- monoclinic MoO5Si (#15): HSE06 calculated energy band gap 3.70 eV